| compound | method | remark | ledge-diffusion hop rate per path along the step bottom at 25 °C [s⁻¹] | ledge-diffusion hop rate per path along the step bottom at 100 °C [s⁻¹] | ledge-diffusion hop rate per path along the step bottom at 250 °C [s⁻¹] | ledge-diffusion hop rate per path along the step bottom at 400 °C [s⁻¹] |
|---|---|---|---|---|---|---|
| a single Al adatom at an A step (with a square microfacet) of Al(111) | transition-state theory on r2SCAN+rVV10 | this method missed its lab check on barriers | 630000 | 1.6e+07 | 6.2e+08 | 4.8e+09 |
| single adatom of Ir at a step of type A (square microfacet) on Ru(0001) | transition-state theory on RPBE with PBEsol's prefactor | the same calculation in r2SCAN+rVV10 missed its lab check on barriers | 6.8e-07 | 0.0041 | 83 | 20000 |
| a single Ir adatom at a B step (with a triangular microfacet), with Ge in every second site of its edge, of Ir(111) | transition-state theory on RPBE with r2SCAN+rVV10's prefactor | the same calculation in r2SCAN+rVV10 missed its lab check on barriers; the adatom is metastable, as it's lower once it enters or rearranges the surface; the added element's arrangement is assumed | 0.0034 | 3.3 | 8700 | 680000 |